With r²SCAN+SOC, we obtain for YAu2Al2 (space group I4/mmm) a computed band gap of 0.00 eV.

With r²SCAN+rVV10, we obtain for Ti2Se3 (space group R-3m) (+2% uniaxial strain along [11-20]) a computed band gap of 0.00 eV.

Calculations on Ga2Al2S5Se (space group C2) (-0.75% (001) biaxial strain) with Hartree-Fock yield a computed band gap of 8.16 eV.

With GFN1-xTB (tight binding), we obtain for WSi7C8 (space group P3m1) a computed band gap of 0.00 eV.